DFT results

Sr₂Ca₆IrAu (space group Fm-3m) by r2SCAN -> plasma energy ħω_p 3.09 eV, root-mean-square Fermi velocity 4.53 ×10⁵ m/s, product of electrical resistivity ρ and carrier mean free path λ 25.1 ×10⁻¹⁶ Ω m²
BaSr₂ (space group Immm) by r2SCAN -> plasma energy ħω_p 1.68 eV, root-mean-square Fermi velocity 2.38 ×10⁵ m/s, product of electrical resistivity ρ and carrier mean free path λ 44.9 ×10⁻¹⁶ Ω m², smallest principal plasma frequency 1.46 eV, max. plasma freq. 1.94 eV, ρλ along the most favorable axis 35.3 ×10⁻¹⁶ Ω m²
MgAgGa6 (space group Cmmm) by r2SCAN -> plasma energy ħω_p 8.58 eV, root-mean-square Fermi velocity 12.3 ×10⁵ m/s, product of electrical resistivity ρ and carrier mean free path λ 8.54 ×10⁻¹⁶ Ω m², smallest principal plasma frequency 8.39 eV, max. plasma freq. 8.78 eV, ρλ along the most favorable axis 8.10 ×10⁻¹⁶ Ω m²
Y₄BiN₃ (space group P6₃/mmc) by r2SCAN -> plasma energy ħω_p 4.31 eV, root-mean-square Fermi velocity 6.84 ×10⁵ m/s, product of electrical resistivity ρ and carrier mean free path λ 19.1 ×10⁻¹⁶ Ω m², smallest principal plasma frequency 1.86 eV, max. plasma freq. 5.11 eV, ρλ along the most favorable axis 13.8 ×10⁻¹⁶ Ω m²
La₂Cu₂Zn₁₅ (space group R-3m) by r2SCAN -> plasma energy ħω_p 3.65 eV, root-mean-square Fermi velocity 4.49 ×10⁵ m/s, product of electrical resistivity ρ and carrier mean free path λ 18.3 ×10⁻¹⁶ Ω m², smallest principal plasma frequency 3.51 eV, max. plasma freq. 3.90 eV, ρλ along the most favorable axis 16.3 ×10⁻¹⁶ Ω m²
Ca₂Mg₅Zn₄ (space group Immm) by r2SCAN -> plasma energy ħω_p 4.60 eV, root-mean-square Fermi velocity 6.34 ×10⁵ m/s, product of electrical resistivity ρ and carrier mean free path λ 15.8 ×10⁻¹⁶ Ω m², smallest principal plasma frequency 4.08 eV, max. plasma freq. 4.90 eV, ρλ along the most favorable axis 14.1 ×10⁻¹⁶ Ω m²
SrCu₆Sb₄ (space group P-6) by r2SCAN -> plasma energy ħω_p 3.82 eV, root-mean-square Fermi velocity 5.22 ×10⁵ m/s, product of electrical resistivity ρ and carrier mean free path λ 19.1 ×10⁻¹⁶ Ω m², smallest principal plasma frequency 3.67 eV, max. plasma freq. 4.11 eV, ρλ along the most favorable axis 16.4 ×10⁻¹⁶ Ω m²
Cu₂AgZn₂Al₂ (space group C2/m) by r2SCAN -> plasma energy ħω_p 7.31 eV, root-mean-square Fermi velocity 10.2 ×10⁵ m/s, product of electrical resistivity ρ and carrier mean free path λ 10.2 ×10⁻¹⁶ Ω m², smallest principal plasma frequency 6.25 eV, max. plasma freq. 7.84 eV, ρλ along the most favorable axis 8.85 ×10⁻¹⁶ Ω m²
Sc₄Rh₅Zn (space group P4/mmm) by r2SCAN -> plasma energy ħω_p 4.06 eV, root-mean-square Fermi velocity 6.25 ×10⁵ m/s, product of electrical resistivity ρ and carrier mean free path λ 20.3 ×10⁻¹⁶ Ω m², smallest principal plasma frequency 3.91 eV, max. plasma freq. 4.35 eV, ρλ along the most favorable axis 18.1 ×10⁻¹⁶ Ω m²
ZrNbB₃ (space group Cmcm) by r2SCAN -> plasma energy ħω_p 4.12 eV, root-mean-square Fermi velocity 6.91 ×10⁵ m/s, product of electrical resistivity ρ and carrier mean free path λ 21.2 ×10⁻¹⁶ Ω m², smallest principal plasma frequency 3.80 eV, max. plasma freq. 4.54 eV, ρλ along the most favorable axis 17.6 ×10⁻¹⁶ Ω m²
ordered Y₃PTe₁.₅S₀.₅ (space group C2/m) by r2SCAN+rVV10 -> plasma energy ħω_p 3.34 eV, root-mean-square Fermi velocity 5.44 ×10⁵ m/s, product of electrical resistivity ρ and carrier mean free path λ 25.2 ×10⁻¹⁶ Ω m², smallest principal plasma frequency 2.30 eV, max. plasma freq. 3.80 eV, ρλ along the most favorable axis 20.2 ×10⁻¹⁶ Ω m²
Nb₃PN (space group Cmcm) by r2SCAN -> plasma energy ħω_p 3.96 eV, root-mean-square Fermi velocity 4.50 ×10⁵ m/s, product of electrical resistivity ρ and carrier mean free path λ 15.3 ×10⁻¹⁶ Ω m², smallest principal plasma frequency 2.57 eV, max. plasma freq. 4.77 eV, ρλ along the most favorable axis 11.2 ×10⁻¹⁶ Ω m²
Nb₂FeIn (space group P4/mmm) by r2SCAN -> plasma energy ħω_p 3.66 eV, root-mean-square Fermi velocity 4.44 ×10⁵ m/s, product of electrical resistivity ρ and carrier mean free path λ 17.3 ×10⁻¹⁶ Ω m², smallest principal plasma frequency 2.78 eV, max. plasma freq. 4.03 eV, ρλ along the most favorable axis 14.6 ×10⁻¹⁶ Ω m²
ordered La₃Mg₀.₅Zn₁.₅ (space group P2₁/m) by r2SCAN -> plasma energy ħω_p 1.73 eV, root-mean-square Fermi velocity 1.85 ×10⁵ m/s, product of electrical resistivity ρ and carrier mean free path λ 33.3 ×10⁻¹⁶ Ω m², smallest principal plasma frequency 1.57 eV, max. plasma freq. 1.81 eV, ρλ along the most favorable axis 30.2 ×10⁻¹⁶ Ω m²
Sr₂Ni₃IrAs₄ (space group P-4m2) by r2SCAN -> plasma energy ħω_p 3.33 eV, root-mean-square Fermi velocity 3.58 ×10⁵ m/s, product of electrical resistivity ρ and carrier mean free path λ 19.6 ×10⁻¹⁶ Ω m², smallest principal plasma frequency 2.50 eV, max. plasma freq. 3.67 eV, ρλ along the most favorable axis 15.4 ×10⁻¹⁶ Ω m²
CuNbTe₂ (space group P2₁/m) by r2SCAN -> plasma energy ħω_p 2.01 eV, root-mean-square Fermi velocity 3.21 ×10⁵ m/s, product of electrical resistivity ρ and carrier mean free path λ 41.4 ×10⁻¹⁶ Ω m², smallest principal plasma frequency 1.40 eV, max. plasma freq. 2.45 eV, ρλ along the most favorable axis 28.3 ×10⁻¹⁶ Ω m²
Fe₇Zn (space group Fm-3m) by r2SCAN -> plasma energy ħω_p 5.10 eV, root-mean-square Fermi velocity 4.78 ×10⁵ m/s, product of electrical resistivity ρ and carrier mean free path λ 12.3 ×10⁻¹⁶ Ω m², transport spin polarisation 59 %
Ti₂VIr (space group P4/mmm) by r2SCAN -> plasma energy ħω_p 3.22 eV, root-mean-square Fermi velocity 3.16 ×10⁵ m/s, product of electrical resistivity ρ and carrier mean free path λ 16.5 ×10⁻¹⁶ Ω m², smallest principal plasma frequency 3.20 eV, max. plasma freq. 3.24 eV, ρλ along the most favorable axis 15.7 ×10⁻¹⁶ Ω m²
NiCr₁₁S₁₆ (space group P-1) by r2SCAN -> plasma energy ħω_p 1.18 eV, root-mean-square Fermi velocity 1.98 ×10⁵ m/s, product of electrical resistivity ρ and carrier mean free path λ 76.6 ×10⁻¹⁶ Ω m², smallest principal plasma frequency 0.79 eV, max. plasma freq. 1.39 eV, ρλ along the most favorable axis 56.1 ×10⁻¹⁶ Ω m²
Fe₅Pt (space group Cmmm) by r2SCAN -> plasma energy ħω_p 6.03 eV, root-mean-square Fermi velocity 6.18 ×10⁵ m/s, product of electrical resistivity ρ and carrier mean free path λ 10.8 ×10⁻¹⁶ Ω m², smallest principal plasma frequency 5.92 eV, max. plasma freq. 6.15 eV, ρλ along the most favorable axis 10.5 ×10⁻¹⁶ Ω m²
La2PdAu3Ge4 (space group P-4m2) by r2SCAN -> plasma energy ħω_p 4.13 eV, root-mean-square Fermi velocity 5.73 ×10⁵ m/s, product of electrical resistivity ρ and carrier mean free path λ 18.0 ×10⁻¹⁶ Ω m², smallest principal plasma frequency 3.28 eV, max. plasma freq. 4.50 eV, ρλ along the most favorable axis 15.1 ×10⁻¹⁶ Ω m²
Y₂Pt₃AuGe₄ (space group P-4m2) by r2SCAN -> plasma energy ħω_p 5.20 eV, root-mean-square Fermi velocity 6.98 ×10⁵ m/s, product of electrical resistivity ρ and carrier mean free path λ 13.3 ×10⁻¹⁶ Ω m², smallest principal plasma frequency 4.27 eV, max. plasma freq. 5.61 eV, ρλ along the most favorable axis 11.4 ×10⁻¹⁶ Ω m²
Ca₂Ag₃Zn₅ (space group P-4m2) by r2SCAN -> plasma energy ħω_p 5.59 eV, root-mean-square Fermi velocity 7.72 ×10⁵ m/s, product of electrical resistivity ρ and carrier mean free path λ 13.3 ×10⁻¹⁶ Ω m², smallest principal plasma frequency 4.03 eV, max. plasma freq. 6.23 eV, ρλ along the most favorable axis 10.9 ×10⁻¹⁶ Ω m²
Ti2RhGe2 (space group C2/m) by r2SCAN -> plasma energy ħω_p 2.85 eV, root-mean-square Fermi velocity 2.66 ×10⁵ m/s, product of electrical resistivity ρ and carrier mean free path λ 17.6 ×10⁻¹⁶ Ω m², smallest principal plasma frequency 2.69 eV, max. plasma freq. 3.12 eV, ρλ along the most favorable axis 15.0 ×10⁻¹⁶ Ω m²
ThPt₂B₂C (space group I4/mmm) by r2SCAN -> plasma energy ħω_p 4.83 eV, root-mean-square Fermi velocity 5.27 ×10⁵ m/s, product of electrical resistivity ρ and carrier mean free path λ 11.9 ×10⁻¹⁶ Ω m², smallest principal plasma frequency 4.44 eV, max. plasma freq. 5.53 eV, ρλ along the most favorable axis 10.5 ×10⁻¹⁶ Ω m²
La₄GaCBi (space group Cmcm) by r2SCAN -> plasma energy ħω_p 1.07 eV, root-mean-square Fermi velocity 2.20 ×10⁵ m/s, product of electrical resistivity ρ and carrier mean free path λ 102 ×10⁻¹⁶ Ω m², smallest principal plasma frequency 0.99 eV, max. plasma freq. 1.20 eV, ρλ along the most favorable axis 81.9 ×10⁻¹⁶ Ω m²
Sc₂PtSn₂ (space group C2/m) by r2SCAN -> plasma energy ħω_p 2.60 eV, root-mean-square Fermi velocity 2.87 ×10⁵ m/s, product of electrical resistivity ρ and carrier mean free path λ 23.6 ×10⁻¹⁶ Ω m², smallest principal plasma frequency 2.27 eV, max. plasma freq. 2.84 eV, ρλ along the most favorable axis 18.9 ×10⁻¹⁶ Ω m²
MnCrVS₄ (space group Cm) by r2SCAN -> plasma energy ħω_p 0.25 eV, root-mean-square Fermi velocity 1.04 ×10⁵ m/s, product of electrical resistivity ρ and carrier mean free path λ 886 ×10⁻¹⁶ Ω m², smallest principal plasma frequency 0.22 eV, max. plasma freq. 0.29 eV, ρλ along the most favorable axis 714 ×10⁻¹⁶ Ω m²
LaAgAsO (space group P4/nmm) by r2SCAN -> plasma energy ħω_p 2.68 eV, root-mean-square Fermi velocity 3.09 ×10⁵ m/s, product of electrical resistivity ρ and carrier mean free path λ 22.9 ×10⁻¹⁶ Ω m², smallest principal plasma frequency 1.64 eV, max. plasma freq. 3.08 eV, ρλ along the most favorable axis 17.6 ×10⁻¹⁶ Ω m²
ordered Sn₃AsTe₁.₅S₀.₅ (space group C2/m) by r2SCAN+rVV10 -> plasma energy ħω_p 4.11 eV, root-mean-square Fermi velocity 6.37 ×10⁵ m/s, product of electrical resistivity ρ and carrier mean free path λ 20.2 ×10⁻¹⁶ Ω m², smallest principal plasma frequency 3.69 eV, max. plasma freq. 4.34 eV, ρλ along the most favorable axis 18.1 ×10⁻¹⁶ Ω m²
Y₈AsP₃S₄ (space group R-3m) by r2SCAN -> plasma energy ħω_p 4.73 eV, root-mean-square Fermi velocity 7.83 ×10⁵ m/s, product of electrical resistivity ρ and carrier mean free path λ 18.0 ×10⁻¹⁶ Ω m², smallest principal plasma frequency 4.54 eV, max. plasma freq. 4.82 eV, ρλ along the most favorable axis 17.5 ×10⁻¹⁶ Ω m²
Mn₄CuZnN₂ (space group Amm2) by r2SCAN -> plasma energy ħω_p 2.78 eV, root-mean-square Fermi velocity 3.52 ×10⁵ m/s, product of electrical resistivity ρ and carrier mean free path λ 24.9 ×10⁻¹⁶ Ω m², smallest principal plasma frequency 1.35 eV, max. plasma freq. 3.91 eV, ρλ along the most favorable axis 13.2 ×10⁻¹⁶ Ω m²